Simulation summary

Co1 O12 Rb2 Te3 [R-3m] by r2SCAN+U => density 5.37 g/cm³, energy above competing phases -25 meV/atom
Ge1 Li1 N4 Na1 W1 [I-4] by r²SCAN => density 5.58 g/cm³, energy above competing phases 156 meV/atom, cohesive energy 4.65 eV/atom
TiWC2 [P4/mmm] by r²SCAN => density 10.45 g/cm³, energy above competing phases 127 meV/atom, cohesive energy 7.45 eV/atom, states at Fermi level 0.36 per eV per atom
Cu2 Ni2 Zn3 [I4/mmm] by r²SCAN => density 8.85 g/cm³, energy above competing phases 10 meV/atom, cohesive energy 3.25 eV/atom, states at Fermi level 0.31 per eV per atom
Au4 Pd5 Sn1 [Cmmm] by PBEsol => density 14.98 g/cm³, energy above competing phases 12 meV/atom, states at Fermi level 0.32 per eV per atom
Al8 La1 Th3 [Pmmn] by r²SCAN => density 6.11 g/cm³, energy above competing phases 24 meV/atom, cohesive energy 4.69 eV/atom, states at Fermi level 0.27 per eV per atom
Ag1 Ga1 Hg2 S4 [P4_2/n] by r²SCAN => density 5.05 g/cm³, cohesive energy 2.68 eV/atom
Cd1 N1 Ti2 [P-3m1] by r²SCAN => density 6.46 g/cm³, energy above competing phases 11 meV/atom, cohesive energy 4.91 eV/atom, states at Fermi level 0.59 per eV per atom
Au7 In1 Ni1 [P312] by r²SCAN => density 16.75 g/cm³, energy above competing phases 41 meV/atom, cohesive energy 3.47 eV/atom, states at Fermi level 0.32 per eV per atom
B14 Ba3 [P4/mmm] by r2SCAN+rVV10 => density 4.34 g/cm³, energy above competing phases 24 meV/atom, cohesive energy 6.05 eV/atom, states at Fermi level 0.05 per eV per atom
CmN [Fm-3m] by r²SCAN => density 13.58 g/cm³, energy above competing phases -272 meV/atom, cohesive energy 5.86 eV/atom, states at Fermi level 0.10 per eV per atom
Mo5 N15 Ti11 [P4mm] by r²SCAN => density 6.63 g/cm³, energy above competing phases 39 meV/atom, cohesive energy 6.37 eV/atom, states at Fermi level 0.43 per eV per atom
Au2 Mg1 Sn2 Y1 [P-4m2] by r²SCAN => density 8.63 g/cm³, energy above competing phases 40 meV/atom, cohesive energy 3.85 eV/atom, states at Fermi level 0.34 per eV per atom
Bi2 Sc1 Zr1 [P-6m2] by r2SCAN+rVV10 => density 8.58 g/cm³, energy above competing phases 50 meV/atom, cohesive energy 4.46 eV/atom, states at Fermi level 0.47 per eV per atom
Co1 Ni28 Pr7 Ru6 [P-6] by r²SCAN => density 8.93 g/cm³, states at Fermi level 0.852 per eV per atom
As2 Co1 Mn1 [P-6m2] by r²SCAN => density 7.04 g/cm³, energy above competing phases 30 meV/atom, cohesive energy 3.73 eV/atom, states at Fermi level 0.37 per eV per atom
Li3 O2 Zr4 [P-3m1] by r²SCAN => density 4.35 g/cm³, energy above competing phases 114 meV/atom, cohesive energy 4.91 eV/atom, states at Fermi level 0.36 per eV per atom
As36 Co10 Fe2 K3 [P1] by r²SCAN => density 6.83 g/cm³, energy above competing phases 23 meV/atom, cohesive energy 3.48 eV/atom, states at Fermi level 0.21 per eV per atom
Be3 Ga2 O18 Si6 [P6/mcc] by PBEsol => density 2.95 g/cm³, energy above competing phases 6 meV/atom
Ag1 La1 Pb2 [P4/mmm] by r²SCAN => density 9.95 g/cm³, energy above competing phases 75 meV/atom, cohesive energy 3.54 eV/atom, states at Fermi level 0.38 per eV per atom
MgSn3 [P3m1] by r²SCAN => density 4.85 g/cm³, energy above competing phases 93 meV/atom, states at Fermi level 0.24 per eV per atom
Hf7ZrO16 [I-4m2] by r²SCAN => density 9.94 g/cm³, energy above competing phases 45 meV/atom, cohesive energy 7.74 eV/atom
Ta4W18AsP [P4mm] by PBEsol => density 18.14 g/cm³, energy above competing phases 84 meV/atom, states at Fermi level 0.33 per eV per atom
Al1 Fe1 W9 [Cmmm] by r²SCAN => density 16.97 g/cm³, energy above competing phases 46 meV/atom, cohesive energy 7.27 eV/atom, states at Fermi level 0.39 per eV per atom